Calculated properties

## rhombohedral ordered Ga0.5Al0.5P0.5Sb0.5 (#160)
DFT-PBE results
mean atomic volume: 25.1 Å³/atom

## orthorhombic ordered CdGeS1.5Te0.5 (#47)
DFT (LDA) results
mean atomic volume: 20.9 Å³/atom